Simulation summary

At the DFT (r2SCAN) level, a Zn atom (bonded to 4 O; to 5 O without the defect; 2.47 Å from the defect) at interstitial H (charge -1; as a hydroxyl; nearest metals Zn at 2.3 Å, Zn at 2.3 Å, Zn at 2.5 Å, Zn at 2.5 Å and In at 2.6 Å) in amorphous In-Zn oxide (In:Zn = 1:5) (remark: not checked against measurements; a learned potential made the glass; it may ionize in a larger cell; metals trap two of the electrons, and in HSE06 such forms are almost never as stable as charge +1; without the cell's charged background, about 0.2 eV higher per unit of positive charge; with the core hole its sign may differ) shows a ΔEB(Zn 1s, initial state) with respect to the pristine-film Zn average of 0.16 eV and a Zn 1s binding energy shift in the initial-state approximation, relative to the same atom without the defect of 0.10 eV.

According to DFT (r2SCAN), a Zn atom (neighbours O at 1.84, 1.88 and 1.92 Å; nearest metal Zn at 2.71 Å; 2.68 Å from the defect) at an O vacancy (charge +2; the missing O was bonded to 1 In and 3 Zn; nearest metals Zn at 1.8 Å, Zn at 2.0 Å, In at 2.7 Å, Zn at 2.7 Å and In at 3.3 Å) in a-In-Zn-O (cation ratio In:Zn = 2:1) (remark: not checked against measurements; a learned potential made the glass; without the cell's charged background, about 0.2 eV higher per unit of positive charge; with the core hole its sign may differ) has a ΔEB(Zn 1s, initial state) with respect to the pristine-film Zn average of 0.74 eV and a Zn 1s binding energy shift in the initial-state approximation, relative to the same atom without the defect of 0.66 eV.

At the DFT (r2SCAN) level, a Zn atom (bonded to 4 O; 3.12 Å from the defect) at interstitial H (charge +1; as a hydroxyl; nearest metals Zn at 2.3 Å, Zn at 2.5 Å, Ga at 2.6 Å, Zn at 2.8 Å and Ga at 2.9 Å) in a-Ga-Zn-O (cation ratio Ga:Zn = 1:2) (remark: not checked against measurements; a learned potential made the glass; includes a lasting rearrangement of the glass; without the cell's charged background, about 0.2 eV higher per unit of positive charge; with the core hole its sign may differ) shows a ΔEB(Zn 1s, initial state) with respect to the pristine-film Zn average of -0.27 eV and a Zn 1s binding energy shift in the initial-state approximation, relative to the same atom without the defect of -0.11 eV.

At the DFT (r2SCAN) level, a Zn atom (bonded to 5 O; to 4 O without the defect; 3.44 Å from the defect) at interstitial H (charge -1; as H on metal; nearest metals Ga at 1.6 Å, In at 1.9 Å, Zn at 2.7 Å, Zn at 3.0 Å and Ga at 3.2 Å) in amorphous In-Ga-Zn oxide (In:Ga:Zn = 2:1:3) (remark: not checked against measurements; a learned potential made the glass; usually not the lowest form at this charge; without the cell's charged background, about 0.2 eV higher per unit of positive charge; with the core hole its sign may differ) shows a ΔEB(Zn 1s, initial state) with respect to the pristine-film Zn average of -0.55 eV and a Zn 1s binding energy shift in the initial-state approximation, relative to the same atom without the defect of -0.39 eV.

According to DFT (r2SCAN), a Zn atom (bonded to 4 O; 3.90 Å from the defect) at an O vacancy with one H 4.2 Å away (charge -1; as H on metal; the missing O was bonded to 2 In and 2 Zn; the metals nearest to the vacant site are In at 1.6 Å, Zn at 2.0 Å, Zn at 2.5 Å, In at 3.1 Å and Zn at 3.3 Å) in a-In-Zn-O (cation ratio In:Zn = 1:2) (remark: not checked against measurements; a learned potential made the glass; it may ionize in a larger cell; metals trap two of the electrons, and in HSE06 such forms are almost never as stable as charge +1; without the cell's charged background, about 0.2 eV higher per unit of positive charge; with the core hole its sign may differ) has a ΔEB(Zn 1s, initial state) with respect to the pristine-film Zn average of 0.11 eV and a Zn 1s binding energy shift in the initial-state approximation, relative to the same atom without the defect of 0.09 eV.

According to DFT (r2SCAN), a Zn atom (bonded to 4 O; 2.87 Å from the defect) at an O vacancy (charge +2; the missing O was bonded to 1 In and 3 Zn; nearest metals Zn at 2.4 Å, In at 2.4 Å, Zn at 2.5 Å, Zn at 2.7 Å and Zn at 2.9 Å) in a-In-Zn-O (cation ratio In:Zn = 1:3) (remark: not checked against measurements; a learned potential made the glass; without the cell's charged background, about 0.2 eV higher per unit of positive charge; with the core hole its sign may differ) has a ΔEB(Zn 1s, initial state) with respect to the pristine-film Zn average of 0.63 eV and a Zn 1s binding energy shift in the initial-state approximation, relative to the same atom without the defect of 0.23 eV.